DFT results

compound & space group & system & functional & remark & result \\
\hline
Ge & Fd$\bar{3}$m & Te_Ge at the ESF on the (111) plane, in the q = 0 charge state & HSE06 on r2SCAN geometries & not checked against measurements; the cell has little or no gap; the reference site may not be converged; a lower structure may be missing & E$_{seg}$ at the site nearest the fault plane, negative for binding -0.386 eV; minimum segregation energy among sites near the fault, negative if attractive -0.390 eV \\
the aqueous cleavage of the Si-N bond of Si(NH2)-NH at a corner of the cage Si4(NH)6, whose other corners bear H (a cluster model of silicon nitride) by F⁻ & - & 3 further explicit waters, etchant at 1 mol/L, associative path & ωB97M-V/SMD//B3LYP-D4 & this method missed its lab check; ωB97M-V's Si-N barriers are far below those from measured etch rates & effective activation Gibbs energy at 25 °C (maximum rise above the lowest preceding minimum, reactants included) 55.4 kJ mol⁻¹; common logarithm of the transition-state theory (TST) rate per bond per second in 1 molar etchant at 25 °C 3.1; decimal logarithm of the second-order Eyring rate coefficient per bond in dm³ mol⁻¹ s⁻¹ at 25 °C and infinite dilution 3.1 \\
non-crystalline InGaZnO$_{4}$ formed by cooling at 270 kelvin per picosecond & - & Ga atom (bonded to 4 O; to 5 O without the defect; 3.95 Å from the defect) at an O vacancy holding one H (charge -1; as H on metal; the missing O was bonded to 2 In and 2 Ga; nearest metals Ga at 2.1 Å, In at 2.4 Å, Ga at 2.4 Å, In at 2.8 Å and In at 3.2 Å) & HSE06 on r2SCAN geometries & such values missed their lab check; a learned potential made the glass; it may ionize in a larger cell; metals trap two of the electrons, and in HSE06 such forms are almost never as stable as charge +1; includes a lasting rearrangement of the glass; the sign means little, as η is near 1 & ⁷¹Ga QCC (C_Q) 20.4 MHz \\
rutile GeO2 & P42/mnm & F on O's site next to a vacancy of Ge, charge -3 & r2SCAN & - & Bader charge of one O atom 3.0 Å from the defect center -1.27 e; Bader charge of one Ge atom 3.2 Å from the defect center 2.55 e; mean Bader charge on 3 O atoms at 3.5 Å from the defect centre -1.30 e; Bader charge of one Ge atom 3.5 Å from the defect center 2.58 e; Bader charge of one Ge atom 4.3 Å from the defect center 2.57 e \\
hexagonal La$_{2}$O$_{3}$ & P$\bar{3}$m1 & vacancy–Fe defect pair (V$_{La}$–Fe$_{La}$), lowest-energy state along the hop path & r2SCAN & a rival form or path lies close; the supercell may bias an open shell's anisotropy; not checked against measurements & P$_{min}$ (q = -3, E$_{F}$ at VBM), lowest principal value of the elastic dipole tensor P$_{ij}$ (P > 0 for expansion) -4.6 eV; intermediate principal double-force moment of the defect (elastic dipole, positive = expansive), charge -3, Fermi level at the top of the valence band 0.1 eV; P$_{max}$(q = -3, E$_{F}$ = E$_{VBM}$), largest eigenvalue of the elastic dipole tensor (positive = expansion) 0.2 eV \\
the reaction ZrCl4* + SiH3* → ZrCl3* + SiH3Cl* on Si-terminated ZrSi2(021) (axes c < a < b) & - & - & rev-vdW-DF2 & this method missed its lab check; the saddle has no imaginary mode on a rigid slab & activation barrier from reactants adsorbed at infinite separation 1.00 eV \\
unsupported ($\bar{1}$11) nanosheet comprising 5 cationic layers of m-ZrO$_{2}$ (P21/c) & - & HCl coverage of 1 per 44 Å² on each side & one-shot HSE06 on r2SCAN+rVV10 orbitals and geometries & not checked against measurements; sensitive to the arrangement of H; the k-mesh can miss a band edge & ionisation energy (mean of both faces) 7.93 eV; mean of the top- and bottom-surface EAs 2.70 eV; calculated energy gap (counting any surface states) 5.23 eV \\
a free-standing (101) film of 8 cation layers cut from polar orthorhombic (Pca21) Hf0.5Zr0.5O2 & - & polar axis c, Hf and Zr in alternate planes, with 1 × (OH⁻ added on the positive face and H⁺ added on the negative face) per 37 Å² cell & r2SCAN+rVV10 & not checked against measurements & average Bader charge on the cations of cation plane 1, counting from the surface with positive polarization charge 2.61 e; average Bader charge on the cations of cation plane 2, counting from the surface with positive polarization charge 2.65 e; average Bader charge on the cations of cation plane 3, counting from the surface with positive polarization charge 2.67 e; average Bader charge on the cations of cation plane 4, counting from the surface with positive polarization charge 2.67 e; average Bader charge on the cations of cation plane 5, counting from the surface with positive polarization charge 2.67 e; average Bader charge on the cations of cation plane 6, counting from the surface with positive polarization charge 2.67 e \\
an O vacancy in amorphous In-Ga-Zn oxide (In:Ga:Zn = 1:4:1) & - & 174-atom sample no. 1 & HISS & a learned potential made the glass; not checked against measurements; corrected for the glass's own relaxation; a lower path may be missing & percolation barrier for migration, referenced to the deepest site, charge +2 2.42 eV \\
gas-phase dissociative electron attachment e⁻ + SiF3(SMe) → SiF2(SMe) + F⁻ & - & - & CCSD(T)//ωB97X-D3(BJ) & not checked against measurements & thermodynamic threshold energy at 0 K 3.58 eV \\
H atom transfer from adsorbed CH$_{3}$C(CH)NH to the Si-terminated CoSi$_{2}$(111) surface, leaving CH$_{3}$C(CH)N* & - & - & RPBE//rev-vdW-DF2 & - & activation barrier relative to the adsorbed reactant 1.33 eV \\
hydroxylated (101) surface of α-cristobalite SiO$_{2}$ with 4.9 single silanol groups nm⁻² & - & etch step (*O)3Si(OH) + FNO(g) → (*O)3SiF + OH(NO)(g) (FNO replacing OH), 1.63 nm² supercell & rev-vdW-DF2//r2SCAN+rVV10 & r2SCAN+rVV10 missed its lab check on barriers; a lower path may exist & activation energy from the adsorbed state 0.64 eV; relative energy of the transition state, with the separated reactants as zero 0.22 eV; E$_{a}$,rev (from the adsorbed products) 0.94 eV; effective activation energy E$_{a}$,eff (largest uphill climb from any state to a later one, desorption included) 0.64 eV \\
gaseous SrS & - & name: strontium monosulfide & ωB97M-V//ωB97X-D3(BJ) & - & cation relaxation energy (E$_{relaxed}$ − E$_{neutral}$ geometry) -0.24 eV; negative-ion energy change on relaxing from the neutral's geometry -0.10 eV \\
gas-phase dissociative ionization e⁻ + In(O)Me → InO⁺ (as loosely held pieces) + CH3 + 2 e⁻ & - & - & B2GP-PLYP-D3(BJ)//ωB97X-D3(BJ) & not checked against measurements & thermodynamic threshold energy at 0 K 11.14 eV \\
clean Mo(110) surface & - & reaction MoO2Cl2 → MoO2Cl* + Cl* at a full inhibitor layer of hexamethyldisilazane (bound by SiMe3(NHSiMe3) → SiC3H10N* + SiC3H9*; 1.3 per nm²), less one molecule per cell,, surface cell area 1.54 nm² & optB88-vdW//r2SCAN+rVV10 & not checked against measurements & ΔE, separated reactants → adsorbed products -5.09 eV \\
monoclinic HfO2 & P21/c & Nb on Hf's site next to a vacancy of O, on the O site with 4 Hf neighbours at a mean 2.20 Å, net spin 2 μB at charge -1 and 1 μB at charge -2 & r2SCAN & such energies were too low in their lab check & optical ionization energy (vertical) for electron detrapping from charge -2 0.83 eV \\